Simulation summary

When a neutral gallium-site vacancy (site 2 of 5) in Ga<sub>5</sub>PAs<sub>2</sub>Sb<sub>2</sub> (Cm, No. 8) (30-atom cell) is calculated with GGA-PBEsol, the calculated E<sub>LUMO</sub> − E<sub>HOMO</sub> is 0.000 eV.